First-principles data

1. TcAl2 (Fddd): DFT-r2SCAN magnetic moment 0.26 Bohr magnetons per atom
2. NdScSi (I4/mmm): r²SCAN+rVV10 bulk elastic modulus 74 GPa